First-principles data

DFT-PBEsol gives the (112̄0) surface plane of NiPt (space group P6̄m2) (5.4 Å thick) a work function of 5.16 eV.

DFT-PBE predicts that the (110) surface plane of CsCl-type MgRh (space group Pm3̄m) (8.8 Å thick) has a work function of 4.26 eV.

PW91 predicts that the (110) surface plane of ordered Hf₀.₅Zr₀.₅C (space group P4/mmm) (4.6 Å thick) has a work function of 3.02 eV.

DFT-PBEsol gives the (010) surface plane of ordered NiGe₀.₅Si₀.₅ (space group Pmn2₁) (5.2 Å thick) a work function of 4.72 eV.